Computed values

formula & symmetry & functional & rms displacement of S along the a axis at 298 K [angstrom] & u_rms(S) along b at 298 K [angstrom] & root-mean-square displacement of sulfur along the c axis at 298 K [angstrom] \\
\hline
PbHfS3 & Pnma & r²SCAN+rVV10 & 0.111 & 0.090 & 0.096 \\